Relaxed structures from a DFT study of these cases:
- the reaction Sc(hfac)* + Hhfac(g) → Sc(hfac)2* + H* (on O) at a top Sc atom (originally bonded to 5 O) on bare bixbyite Sc2O3(111)
- a top Sc atom (originally bonded to 5 O) carrying 1 hfac (the surface has 1 H on its O atoms) on bare bixbyite Sc2O3(111)
- a top Sc atom (originally bonded to 5 O) carrying 2 hfac (the surface has 2 H on its O atoms) on bare bixbyite Sc2O3(111)

They can include metastable forms and reference structures, such as a clean host or a free molecule. Learned potentials proposed many of the starting structures, and made any amorphous part.

A slab (C10F12H4O76Sc48), relaxed in r2SCAN+rVV10 with the first 34 atoms held:
150
Lattice="13.8763 0 0 6.9381 12.0172 0 0 0 27.5" pbc="T T F"
O 6.898 2.085 6
O 8.621 4.931 6
O 5.295 5.001 6
O 10.243 1.831 6.31
O 3.403 2.231 6.31
O 7.169 7.955 6.31
O 14.059 1.939 6.417
O 8.526 10.889 6.417
O 19.044 11.206 6.417
O 15.714 4.765 6.463
O 10.146 8.044 6.463
O 15.769 11.226 6.463
Sc 6.938 4.006 6.726
Sc 1.949 0.896 6.787
Sc 12.126 1.24 6.786
Sc 6.74 9.881 6.786
Sc 5.207 1.409 6.898
Sc 10.053 3.804 6.898
Sc 5.555 6.804 6.898
Sc 8.414 1.132 7.011
Sc 13.979 3.92 7.026
Sc 3.711 4.165 7.011
Sc 8.689 6.721 7.011
Sc 10.282 9.968 7.026
Sc 17.368 10.146 7.026
O 13.538 6.071 7.293
Sc 15.597 6.64 7.262
Sc 11.828 7.207 7.261
O 15.726 8.689 7.293
O 12.365 9.275 7.293
Sc 14.204 10.188 7.261
O 12.027 3.328 7.557
O 18.856 8.752 7.557
O 10.745 11.954 7.557
O 6.601 0.081 7.74
O 10.516 5.675 7.735
O 3.707 6.258 7.744
O 5.375 3.073 8.002
O 8.518 3.11 7.984
O 6.919 5.824 7.989
O 12.226 0.862 8.794
O 1.563 1.007 8.79
O 6.997 10.155 8.788
O 14.22 3.922 9.039
O 10.176 9.751 9.026
O 17.242 10.346 9.045
O 8.824 0.717 9.214
O 3.152 4.018 9.215
O 8.847 7.273 9.183
O 15.412 6.787 9.284
O 12.039 7.3 9.279
O 14.168 9.961 9.273
Sc 10.17 11.864 9.546
Sc 12.403 2.891 9.566
Sc 13.557 5.868 9.578
Sc 15.873 8.825 9.637
Sc 19.048 9.286 9.57
Sc 12.186 9.359 9.574
Sc 6.942 0.025 9.794
Sc 3.481 5.998 9.789
Sc 10.4 6.002 9.776
Sc 20.808 12.014 9.819
Sc 10.639 0.151 10.009
Sc 1.775 2.73 10.004
Sc 8.611 2.668 9.955
Sc 4.949 3.187 9.989
Sc 7.255 6.138 9.955
Sc 8.422 9.11 9.981
O 8.792 4.739 10.275
O 5.399 5.24 10.293
O 6.653 2.033 10.352
O 11.986 4.741 10.369
O 17.636 8.013 10.394
O 11.97 11.293 10.364
O 3.565 1.664 10.504
O 10.661 2.247 10.507
O 6.6 8.088 10.508
O 8.602 11.113 10.74
O 13.788 1.868 10.832
O 19.225 11.025 10.814
O 13.919 6.208 11.547
O 12.334 8.921 11.56
O 15.413 9.047 11.629
O 17.123 5.753 11.841
O 10.323 6.336 11.832
O 14.195 11.832 11.813
O 1.973 3.276 12.026
O 8.826 8.667 11.978
O 10.113 0.071 12.052
O 8.53 2.77 12.116
O 5.067 3.296 12.198
O 7.27 5.961 12.196
Sc 8.974 4.841 12.319
Sc 5.248 5.339 12.326
Sc 12.335 10.933 12.434
Sc 6.68 1.848 12.483
Sc 3.494 1.887 12.533
Sc 10.423 2.112 12.48
Sc 12.127 5.286 12.537
Sc 17.126 7.851 12.536
Sc 6.863 8.053 12.521
Sc 15.289 5.223 12.672
Sc 13.897 7.941 12.728
Sc 10.784 8.205 12.653
Sc 8.715 10.738 12.737
Sc 14.215 2.214 12.832
Sc 15.669 10.744 12.759
Sc 18.88 11.04 12.876
O 1.85 0.746 12.976
O 6.778 10.044 13.035
O 5.059 0.77 13.086
O 10.672 3.979 13.11
O 5.114 7.244 13.081
O 12.261 1.219 13.243
O 13.66 4.112 13.225
O 17.431 9.763 13.239
O 10.607 10.168 13.251
O 15.515 7.036 13.55
O 12.232 7.096 13.545
O 13.866 9.913 13.748
O 6.919 3.443 14.144
O 7.961 0.782 14.17
H 12.429 1.191 14.203
H 13.691 9.922 14.694
F 8.674 5.554 14.804
F 2.978 2.405 14.941
O 14.245 1.762 15.04
O 19.448 11.409 15.135
C 7.608 3.494 15.186
C 8.299 1.159 15.323
F 7.593 8.714 15.414
C 1.159 0.91 15.5
F 16.414 11.131 15.454
C 6.628 10.937 15.594
C 7.824 4.929 15.694
F 6.693 5.629 15.693
F 5.45 8.865 15.722
C 7.856 11.585 15.815
F 3.517 0.524 15.889
C 2.567 1.45 15.851
C 8.228 2.441 15.865
C 6.6 9.441 16.018
C 8.837 0.027 16.211
H 8.66 11.01 16.254
H 8.689 2.629 16.822
F 14.739 11.416 16.799
F 8.386 5.015 16.892
F 2.536 2.075 17.032
F 9.671 0.438 17.163
F 6.81 9.326 17.34

A slab (C10F12H4O76Sc48), relaxed in r2SCAN+rVV10 with the first 34 atoms held:
150
Lattice="13.8763 0 0 6.9381 12.0172 0 0 0 27.5" pbc="T T F"
O 6.898 2.085 6
O 8.621 4.931 6
O 5.295 5.001 6
O 10.243 1.831 6.31
O 3.403 2.231 6.31
O 7.169 7.955 6.31
O 14.059 1.939 6.417
O 8.526 10.889 6.417
O 19.044 11.206 6.417
O 15.714 4.765 6.463
O 10.146 8.044 6.463
O 15.769 11.226 6.463
Sc 6.938 4.006 6.726
Sc 1.949 0.896 6.787
Sc 12.126 1.24 6.786
Sc 6.74 9.881 6.786
Sc 5.207 1.409 6.898
Sc 10.053 3.804 6.898
Sc 5.555 6.804 6.898
Sc 8.414 1.132 7.011
Sc 13.979 3.92 7.026
Sc 3.711 4.165 7.011
Sc 8.689 6.721 7.011
Sc 10.282 9.968 7.026
Sc 17.368 10.146 7.026
O 13.538 6.071 7.293
Sc 15.597 6.64 7.262
Sc 11.828 7.207 7.261
O 15.726 8.689 7.293
O 12.365 9.275 7.293
Sc 14.204 10.188 7.261
O 12.027 3.328 7.557
O 18.856 8.752 7.557
O 10.745 11.954 7.557
O 6.601 0.081 7.74
O 10.516 5.675 7.735
O 3.707 6.258 7.744
O 5.375 3.073 8.003
O 8.518 3.11 7.984
O 6.919 5.824 7.989
O 12.226 0.862 8.794
O 1.563 1.007 8.79
O 6.997 10.155 8.788
O 14.22 3.922 9.039
O 10.176 9.751 9.026
O 17.242 10.346 9.046
O 8.824 0.717 9.215
O 3.152 4.018 9.215
O 8.847 7.273 9.183
O 15.412 6.787 9.284
O 12.039 7.3 9.279
O 14.169 9.962 9.273
Sc 10.171 11.864 9.546
Sc 12.403 2.89 9.566
Sc 13.557 5.868 9.578
Sc 15.873 8.824 9.636
Sc 19.048 9.285 9.569
Sc 12.186 9.359 9.574
Sc 6.942 0.025 9.795
Sc 3.48 5.998 9.789
Sc 10.4 6.002 9.776
Sc 20.808 12.014 9.819
Sc 10.639 0.151 10.009
Sc 1.775 2.73 10.004
Sc 8.611 2.668 9.955
Sc 4.949 3.187 9.989
Sc 7.255 6.138 9.955
Sc 8.422 9.11 9.981
O 8.793 4.739 10.275
O 5.398 5.239 10.293
O 6.653 2.033 10.352
O 11.987 4.741 10.37
O 17.637 8.013 10.393
O 11.97 11.293 10.364
O 3.565 1.664 10.504
O 10.661 2.247 10.507
O 6.6 8.088 10.508
O 8.602 11.113 10.74
O 13.788 1.868 10.832
O 19.225 11.025 10.814
O 13.919 6.208 11.547
O 12.335 8.921 11.56
O 15.413 9.046 11.629
O 17.123 5.752 11.841
O 10.323 6.336 11.832
O 14.195 11.832 11.814
O 1.973 3.276 12.026
O 8.826 8.667 11.978
O 10.113 0.071 12.053
O 8.53 2.77 12.116
O 5.067 3.296 12.198
O 7.27 5.96 12.194
Sc 8.974 4.841 12.319
Sc 5.248 5.339 12.325
Sc 12.335 10.933 12.435
Sc 6.679 1.849 12.484
Sc 3.493 1.887 12.533
Sc 10.423 2.112 12.48
Sc 12.127 5.286 12.537
Sc 17.126 7.85 12.535
Sc 6.863 8.053 12.521
Sc 15.289 5.222 12.672
Sc 13.897 7.941 12.728
Sc 10.784 8.205 12.652
Sc 8.715 10.737 12.737
Sc 14.215 2.214 12.832
Sc 15.67 10.742 12.758
Sc 18.88 11.04 12.876
O 1.85 0.746 12.977
O 6.779 10.044 13.036
O 5.058 0.77 13.085
O 10.672 3.979 13.11
O 5.114 7.244 13.081
O 12.261 1.219 13.243
O 13.66 4.112 13.226
O 17.432 9.762 13.237
O 10.607 10.168 13.251
O 15.516 7.036 13.55
O 12.232 7.096 13.544
O 13.867 9.913 13.748
O 6.918 3.446 14.146
O 7.956 0.784 14.173
H 12.428 1.19 14.203
H 13.693 9.922 14.694
F 8.673 5.563 14.798
F 2.976 2.406 14.941
O 14.244 1.762 15.04
O 19.446 11.41 15.133
C 7.613 3.5 15.183
C 8.308 1.166 15.32
F 7.591 8.715 15.418
F 16.423 11.138 15.442
C 1.157 0.91 15.5
C 6.625 10.938 15.595
C 7.827 4.936 15.691
F 6.693 5.633 15.693
F 5.446 8.866 15.719
C 2.567 1.449 15.849
C 7.853 11.585 15.816
F 3.516 0.521 15.882
C 8.242 2.45 15.859
C 6.596 9.443 16.018
C 8.86 0.039 16.205
H 8.657 11.011 16.258
H 8.716 2.641 16.809
F 14.774 11.433 16.815
F 8.392 5.024 16.886
F 2.538 2.07 17.032
F 9.712 0.455 17.138
F 6.802 9.328 17.341

A slab (C10F12H4O76Sc48), relaxed in r2SCAN+rVV10 with the first 34 atoms held:
150
Lattice="13.8763 0 0 6.9381 12.0172 0 0 0 27.5" pbc="T T F"
O 6.898 2.085 6
O 8.621 4.931 6
O 5.295 5.001 6
O 10.243 1.831 6.31
O 3.403 2.231 6.31
O 7.169 7.955 6.31
O 14.059 1.939 6.417
O 8.526 10.889 6.417
O 19.044 11.206 6.417
O 15.714 4.765 6.463
O 10.146 8.044 6.463
O 15.769 11.226 6.463
Sc 6.938 4.006 6.726
Sc 1.949 0.896 6.787
Sc 12.126 1.24 6.786
Sc 6.74 9.881 6.786
Sc 5.207 1.409 6.898
Sc 10.053 3.804 6.898
Sc 5.555 6.804 6.898
Sc 8.414 1.132 7.011
Sc 13.979 3.92 7.026
Sc 3.711 4.165 7.011
Sc 8.689 6.721 7.011
Sc 10.282 9.968 7.026
Sc 17.368 10.146 7.026
O 13.538 6.071 7.293
Sc 15.597 6.64 7.262
Sc 11.828 7.207 7.261
O 15.726 8.689 7.293
O 12.365 9.275 7.293
Sc 14.204 10.188 7.261
O 12.027 3.328 7.557
O 18.856 8.752 7.557
O 10.745 11.954 7.557
O 6.599 0.081 7.742
O 10.513 5.675 7.742
O 3.706 6.256 7.743
O 5.378 3.072 8.004
O 8.518 3.113 7.986
O 6.921 5.83 7.997
O 12.224 0.87 8.787
O 1.562 1.009 8.782
O 7.009 10.155 8.793
O 14.216 3.917 9.035
O 10.172 9.755 9.03
O 17.235 10.343 9.04
O 8.813 0.724 9.211
O 3.156 4.013 9.205
O 8.854 7.28 9.2
O 15.412 6.785 9.282
O 12.044 7.297 9.28
O 14.164 9.96 9.275
Sc 10.178 11.856 9.538
Sc 12.387 2.894 9.555
Sc 13.558 5.864 9.574
Sc 15.876 8.828 9.632
Sc 19.065 9.271 9.581
Sc 12.179 9.352 9.586
Sc 6.941 0.019 9.793
Sc 3.481 6.001 9.786
Sc 10.399 6.008 9.788
Sc 6.929 11.997 9.799
Sc 10.633 0.15 9.993
Sc 1.78 2.732 9.971
Sc 8.601 2.677 9.957
Sc 4.953 3.192 9.989
Sc 7.252 6.16 9.976
Sc 8.421 9.104 10.026
O 8.797 4.743 10.291
O 5.399 5.235 10.293
O 6.647 2.031 10.359
O 11.989 4.737 10.372
O 17.636 8.007 10.387
O 11.971 11.291 10.368
O 3.562 1.656 10.503
O 10.649 2.251 10.504
O 6.613 8.087 10.532
O 13.779 1.862 10.819
O 19.205 11.038 10.774
O 8.621 11.164 10.761
O 13.936 6.17 11.543
O 12.32 8.914 11.572
O 15.421 9.05 11.622
O 17.117 5.743 11.832
O 14.191 11.836 11.823
O 10.337 6.329 11.854
O 10.122 0.067 12.034
O 1.968 3.263 11.993
O 8.856 8.682 11.994
O 8.515 2.771 12.139
O 5.041 3.288 12.205
O 7.267 5.938 12.219
Sc 8.982 4.848 12.335
Sc 5.248 5.345 12.322
Sc 12.332 10.912 12.437
Sc 6.674 1.815 12.481
Sc 3.492 1.877 12.507
Sc 10.399 2.101 12.474
Sc 12.143 5.27 12.543
Sc 17.128 7.852 12.526
Sc 6.888 8.063 12.649
Sc 15.302 5.219 12.675
Sc 13.905 7.932 12.708
Sc 10.773 8.191 12.714
Sc 8.722 10.779 12.747
Sc 14.208 2.207 12.753
Sc 15.681 10.748 12.766
Sc 18.903 11.026 12.843
O 6.798 10.116 12.854
O 5.039 0.759 13.087
O 10.69 3.958 13.11
O 5.099 7.24 13.06
O 1.795 0.822 13.165
O 17.443 9.767 13.239
O 12.27 1.206 13.278
O 13.691 4.075 13.281
O 10.612 10.185 13.264
O 15.524 7.031 13.543
O 12.287 7.059 13.526
O 13.864 9.894 13.74
O 8.138 0.631 14.183
H 12.307 1.233 14.244
O 6.84 3.213 14.229
H 13.687 9.877 14.685
O 7.407 8.273 14.777
F 8.576 5.356 14.895
F 9.998 7.674 14.911
O 19.66 11.222 15.095
C 7.558 3.296 15.247
C 8.467 1.027 15.332
C 8.137 9.078 15.386
F 13.72 1.703 15.568
F 16.366 10.887 15.562
C 6.905 11.321 15.612
F 6.563 5.403 15.719
C 8.005 10.437 15.698
C 7.708 4.733 15.76
C 8.283 2.29 15.889
C 9.428 8.412 15.92
C 9.196 0.009 16.229
H 8.856 10.847 16.221
C 14.064 0.649 16.368
F 10.37 9.235 16.37
F 10.372 0.489 16.656
F 1.436 0.88 16.773
H 8.751 2.507 16.838
F 9.13 7.545 16.889
F 8.227 4.832 16.978
F 15.393 11.729 17.306
F 13.261 0.705 17.434

A slab (C10F12H4O76Sc48), relaxed in r2SCAN+rVV10 with the first 34 atoms held:
150
Lattice="13.8763 0 0 6.9381 12.0172 0 0 0 27.5" pbc="T T F"
O 6.898 2.085 6
O 8.621 4.931 6
O 5.295 5.001 6
O 10.243 1.831 6.31
O 3.403 2.231 6.31
O 7.169 7.955 6.31
O 14.059 1.939 6.417
O 8.526 10.889 6.417
O 19.044 11.206 6.417
O 15.714 4.765 6.463
O 10.146 8.044 6.463
O 15.769 11.226 6.463
Sc 6.938 4.006 6.726
Sc 1.949 0.896 6.787
Sc 12.126 1.24 6.786
Sc 6.74 9.881 6.786
Sc 5.207 1.409 6.898
Sc 10.053 3.804 6.898
Sc 5.555 6.804 6.898
Sc 8.414 1.132 7.011
Sc 13.979 3.92 7.026
Sc 3.711 4.165 7.011
Sc 8.689 6.721 7.011
Sc 10.282 9.968 7.026
Sc 17.368 10.146 7.026
O 13.538 6.071 7.293
Sc 15.597 6.64 7.262
Sc 11.828 7.207 7.261
O 15.726 8.689 7.293
O 12.365 9.275 7.293
Sc 14.204 10.188 7.261
O 12.027 3.328 7.557
O 18.856 8.752 7.557
O 10.745 11.954 7.557
O 6.601 0.081 7.74
O 10.516 5.675 7.735
O 3.707 6.258 7.744
O 5.375 3.074 8.002
O 8.518 3.11 7.984
O 6.919 5.824 7.989
O 12.226 0.862 8.794
O 1.563 1.007 8.79
O 6.997 10.154 8.788
O 14.22 3.922 9.039
O 10.176 9.751 9.026
O 17.242 10.346 9.045
O 8.824 0.717 9.214
O 3.152 4.018 9.215
O 8.847 7.273 9.184
O 15.412 6.787 9.285
O 12.039 7.3 9.279
O 14.168 9.961 9.273
Sc 10.17 11.863 9.546
Sc 12.403 2.89 9.566
Sc 13.558 5.868 9.578
Sc 15.873 8.825 9.637
Sc 19.048 9.286 9.57
Sc 12.186 9.359 9.574
Sc 6.942 0.025 9.795
Sc 3.481 5.998 9.789
Sc 10.401 6.002 9.776
Sc 20.808 12.014 9.819
Sc 10.639 0.151 10.009
Sc 1.775 2.73 10.004
Sc 8.611 2.668 9.955
Sc 4.949 3.187 9.989
Sc 7.255 6.138 9.955
Sc 8.422 9.11 9.981
O 8.792 4.739 10.276
O 5.399 5.24 10.293
O 6.653 2.032 10.352
O 11.987 4.741 10.37
O 17.636 8.013 10.393
O 11.97 11.293 10.364
O 3.565 1.664 10.504
O 10.661 2.247 10.507
O 6.6 8.087 10.508
O 8.602 11.113 10.74
O 13.788 1.868 10.832
O 19.225 11.026 10.813
O 13.919 6.208 11.547
O 12.334 8.921 11.56
O 15.413 9.047 11.629
O 17.123 5.753 11.841
O 10.323 6.336 11.832
O 14.195 11.832 11.813
O 1.973 3.276 12.026
O 8.826 8.666 11.978
O 10.113 0.071 12.052
O 8.53 2.77 12.117
O 5.067 3.295 12.197
O 7.27 5.96 12.196
Sc 8.974 4.841 12.319
Sc 5.247 5.339 12.326
Sc 12.334 10.933 12.434
Sc 6.68 1.847 12.483
Sc 3.494 1.887 12.533
Sc 10.423 2.112 12.48
Sc 12.127 5.286 12.537
Sc 17.126 7.851 12.535
Sc 6.863 8.053 12.521
Sc 15.29 5.223 12.673
Sc 13.897 7.941 12.728
Sc 10.784 8.204 12.652
Sc 8.715 10.737 12.737
Sc 14.215 2.214 12.831
Sc 15.67 10.744 12.76
Sc 18.88 11.04 12.876
O 1.85 0.746 12.976
O 6.779 10.044 13.035
O 5.058 0.77 13.085
O 10.672 3.979 13.11
O 5.114 7.244 13.081
O 12.261 1.22 13.242
O 13.66 4.112 13.225
O 17.432 9.763 13.237
O 10.607 10.168 13.251
O 15.516 7.037 13.55
O 12.232 7.096 13.544
O 13.865 9.913 13.748
O 6.917 3.436 14.148
O 7.964 0.777 14.172
H 12.429 1.191 14.202
H 13.69 9.92 14.694
F 8.668 5.556 14.802
F 2.978 2.404 14.942
O 14.245 1.761 15.039
O 19.446 11.41 15.133
C 7.612 3.49 15.185
C 8.311 1.157 15.32
F 7.584 8.711 15.415
F 16.413 11.121 15.448
C 1.158 0.909 15.499
C 6.625 10.938 15.594
C 7.822 4.926 15.694
F 6.687 5.62 15.694
F 5.441 8.869 15.728
C 7.854 11.584 15.814
F 3.516 0.52 15.886
C 2.567 1.447 15.85
C 8.242 2.44 15.86
C 6.594 9.442 16.02
C 8.858 0.03 16.209
H 8.657 11.009 16.255
H 8.71 2.631 16.814
F 14.77 11.433 16.826
F 8.385 5.016 16.89
F 2.537 2.069 17.033
F 9.716 0.445 17.138
F 6.807 9.329 17.342

A slab (C10F12H4O76Sc48), relaxed in r2SCAN+rVV10 with the first 34 atoms held:
150
Lattice="13.8763 0 0 6.9381 12.0172 0 0 0 27.5" pbc="T T F"
O 6.898 2.085 6
O 8.621 4.931 6
O 5.295 5.001 6
O 10.243 1.831 6.31
O 3.403 2.231 6.31
O 7.169 7.955 6.31
O 14.059 1.939 6.417
O 8.526 10.889 6.417
O 19.044 11.206 6.417
O 15.714 4.765 6.463
O 10.146 8.044 6.463
O 15.769 11.226 6.463
Sc 6.938 4.006 6.726
Sc 1.949 0.896 6.787
Sc 12.126 1.24 6.786
Sc 6.74 9.881 6.786
Sc 5.207 1.409 6.898
Sc 10.053 3.804 6.898
Sc 5.555 6.804 6.898
Sc 8.414 1.132 7.011
Sc 13.979 3.92 7.026
Sc 3.711 4.165 7.011
Sc 8.689 6.721 7.011
Sc 10.282 9.968 7.026
Sc 17.368 10.146 7.026
O 13.538 6.071 7.293
Sc 15.597 6.64 7.262
Sc 11.828 7.207 7.261
O 15.726 8.689 7.293
O 12.365 9.275 7.293
Sc 14.204 10.188 7.261
O 12.027 3.328 7.557
O 18.856 8.752 7.557
O 10.745 11.954 7.557
O 6.605 0.079 7.739
O 10.502 5.676 7.736
O 3.706 6.274 7.729
O 5.378 3.077 7.998
O 8.534 3.101 8.009
O 6.92 5.825 8.002
O 12.18 0.848 8.787
O 1.584 0.982 8.767
O 7.015 10.139 8.783
O 14.193 3.935 9.023
O 10.172 9.77 9.037
O 17.254 10.343 9.047
O 8.821 0.694 9.241
O 3.167 4.044 9.169
O 8.846 7.279 9.195
O 15.414 6.798 9.294
O 12.047 7.286 9.284
O 14.176 9.959 9.292
Sc 12.347 2.871 9.564
Sc 15.895 8.833 9.625
Sc 19.06 9.286 9.565
Sc 12.17 9.358 9.593
Sc 10.195 11.905 9.584
Sc 13.585 5.85 9.65
Sc 6.928 0.011 9.775
Sc 3.473 6.012 9.753
Sc 10.403 6.014 9.765
Sc 20.804 12.007 9.762
Sc 1.765 2.744 9.926
Sc 8.643 2.642 9.981
Sc 4.931 3.212 9.975
Sc 7.257 6.148 9.958
Sc 8.44 9.131 9.995
Sc 10.633 0.132 10.072
O 6.643 2.043 10.29
O 8.775 4.727 10.301
O 5.389 5.282 10.305
O 11.959 4.735 10.366
O 17.659 8.001 10.364
O 11.985 11.299 10.372
O 6.615 8.092 10.516
O 3.553 1.739 10.56
O 10.621 2.197 10.586
O 13.795 1.847 10.696
O 19.254 11.012 10.816
O 8.6 11.16 10.769
O 12.253 8.885 11.545
O 13.932 6.059 11.646
O 15.555 9.017 11.649
O 15.639 3.335 11.841
O 17.095 5.791 11.823
O 10.314 6.352 11.828
O 14.167 11.947 11.837
O 8.803 8.701 11.996
O 17.087 11.904 12.14
O 5.167 3.369 12.193
Sc 6.585 1.849 12.328
O 8.441 2.761 12.269
Sc 8.981 4.806 12.311
Sc 5.225 5.399 12.326
O 7.269 5.962 12.312
Sc 12.086 5.362 12.468
Sc 17.049 7.757 12.48
Sc 6.857 8.125 12.52
Sc 12.309 10.924 12.536
Sc 10.441 2.033 12.682
Sc 3.43 2.132 12.695
Sc 14.155 2.107 12.662
Sc 10.749 8.229 12.682
Sc 13.863 7.978 12.813
Sc 15.435 10.735 12.778
Sc 8.698 10.815 12.767
Sc 15.472 5.129 12.889
Sc 18.99 11.309 12.894
O 12.373 1.227 12.968
O 10.724 3.985 13.032
O 5.065 7.357 13.011
O 1.768 0.86 13.104
O 4.965 0.859 13.077
O 6.776 10.105 13.092
O 10.549 10.193 13.275
O 13.633 4.046 13.549
O 13.767 9.877 13.529
O 15.521 7.029 13.588
O 12.19 7.08 13.559
O 2.945 3.824 14.037
O 17.082 9.65 13.989
H 13.268 3.985 14.44
O 15.298 11.888 14.595
O 10.238 1.807 14.83
H 3.184 3.889 14.965
O 18.935 11.541 15.068
C 17.057 9.601 15.28
F 5.37 8.712 15.529
F 17.592 7.31 15.58
C 11.011 2.225 15.713
C 15.554 11.507 15.743
F 7.636 11.11 15.833
C 12.521 0.29 15.904
F 9.55 4.114 15.852
C 17.979 8.548 15.926
F 11.687 4.496 15.951
C 16.325 10.392 16.137
C 12.133 1.586 16.253
C 10.708 3.626 16.297
F 7.308 1.357 16.424
C 6.766 11.689 16.678
C 8.059 0.361 16.888
H 12.679 2.091 17.037
H 16.428 10.214 17.197
F 17.963 8.609 17.263
F 0.509 0.563 17.41
F 6.311 10.737 17.508
F 9.067 0.898 17.604
F 10.659 3.605 17.636
F 14.255 11.642 17.727

A slab (C10F12H4O76Sc48), relaxed in r2SCAN+rVV10 with the first 34 atoms held:
150
Lattice="13.8763 0 0 6.9381 12.0172 0 0 0 27.5" pbc="T T F"
O 6.898 2.085 6
O 8.621 4.931 6
O 5.295 5.001 6
O 10.243 1.831 6.31
O 3.403 2.231 6.31
O 7.169 7.955 6.31
O 14.059 1.939 6.417
O 8.526 10.889 6.417
O 19.044 11.206 6.417
O 15.714 4.765 6.463
O 10.146 8.044 6.463
O 15.769 11.226 6.463
Sc 6.938 4.006 6.726
Sc 1.949 0.896 6.787
Sc 12.126 1.24 6.786
Sc 6.74 9.881 6.786
Sc 5.207 1.409 6.898
Sc 10.053 3.804 6.898
Sc 5.555 6.804 6.898
Sc 8.414 1.132 7.011
Sc 13.979 3.92 7.026
Sc 3.711 4.165 7.011
Sc 8.689 6.721 7.011
Sc 10.282 9.968 7.026
Sc 17.368 10.146 7.026
O 13.538 6.071 7.293
Sc 15.597 6.64 7.262
Sc 11.828 7.207 7.261
O 15.726 8.689 7.293
O 12.365 9.275 7.293
Sc 14.204 10.188 7.261
O 12.027 3.328 7.557
O 18.856 8.752 7.557
O 10.745 11.954 7.557
O 6.606 0.077 7.74
O 10.505 5.676 7.74
O 3.703 6.271 7.721
O 5.382 3.072 7.997
O 8.53 3.104 8.003
O 6.923 5.831 8
O 12.182 0.849 8.785
O 1.573 0.984 8.767
O 7.008 10.144 8.784
O 14.193 3.936 9.026
O 10.167 9.769 9.038
O 17.25 10.339 9.045
O 8.822 0.705 9.231
O 3.163 4.031 9.162
O 8.852 7.282 9.204
O 15.412 6.811 9.3
O 12.052 7.286 9.287
O 14.172 9.954 9.296
Sc 12.365 2.883 9.551
Sc 19.071 9.273 9.565
Sc 12.166 9.357 9.594
Sc 10.189 11.899 9.579
Sc 13.59 5.861 9.658
Sc 3.475 5.997 9.74
Sc 15.89 8.853 9.653
Sc 6.93 0.011 9.776
Sc 10.403 6.015 9.768
Sc 20.803 12.006 9.759
Sc 1.766 2.743 9.932
Sc 10.621 0.12 10.045
Sc 8.619 2.657 9.977
Sc 4.94 3.188 9.978
Sc 7.253 6.158 9.973
Sc 8.426 9.123 10.009
O 6.652 2.026 10.31
O 8.794 4.734 10.294
O 5.387 5.262 10.281
O 11.973 4.737 10.383
O 17.653 7.996 10.357
O 11.983 11.299 10.364
O 6.61 8.097 10.523
O 3.539 1.73 10.556
O 10.638 2.211 10.56
O 13.778 1.838 10.718
O 19.239 11.015 10.818
O 8.594 11.163 10.766
O 12.261 8.888 11.555
O 13.94 6.093 11.66
O 15.613 9.127 11.712
O 15.628 3.334 11.849
O 17.084 5.771 11.79
O 10.326 6.354 11.842
O 14.176 11.917 11.831
O 8.791 8.711 12.009
O 17.067 11.94 12.108
O 8.481 2.782 12.218
O 5.167 3.33 12.164
Sc 8.981 4.817 12.316
Sc 5.233 5.358 12.304
O 7.269 5.938 12.257
Sc 6.611 1.817 12.391
Sc 17.095 7.75 12.432
Sc 12.097 5.377 12.48
Sc 12.3 10.921 12.517
Sc 10.486 2.065 12.558
Sc 6.865 8.114 12.604
Sc 3.438 2.133 12.679
Sc 14.155 2.101 12.676
Sc 10.745 8.234 12.698
Sc 13.882 8.012 12.83
Sc 8.7 10.826 12.76
Sc 15.487 5.145 12.883
Sc 15.426 10.822 12.884
Sc 18.966 11.285 12.862
O 5.069 7.256 12.989
O 4.956 0.841 13.056
O 1.776 0.867 13.11
O 12.347 1.237 13.06
O 10.737 3.978 13.072
O 6.766 10.188 13.116
O 10.549 10.194 13.276
O 13.641 4.056 13.544
O 13.762 9.927 13.545
O 12.212 7.099 13.572
O 15.568 7.066 13.585
O 17.739 9.472 13.849
O 2.98 3.855 14.018
O 8.142 0.851 14.265
H 13.269 3.951 14.427
F 6.58 2.886 14.615
O 7.076 7.937 14.749
H 3.228 3.934 14.942
F 8.314 4.144 14.949
O 17.844 11.818 14.864
C 8.655 1.744 14.979
C 17.881 9.18 15.091
C 7.749 2.963 15.3
F 15.7 10.16 15.288
C 10.949 0.888 15.458
C 9.931 1.853 15.541
C 6.315 8.076 15.709
F 13.249 0.417 15.861
C 5.01 8.617 15.863
F 12.646 2.494 16.036
C 16.643 9.488 15.978
H 10.144 2.757 16.097
C 12.25 1.214 16.228
F 16.079 8.366 16.43
F 7.45 3.035 16.591
F 8.154 7.169 16.93
H 18.579 8.556 16.901
C 6.87 7.494 17.041
F 16.956 10.239 17.045
F 6.186 6.373 17.356
F 12.049 1.056 17.545
F 6.742 8.349 18.066
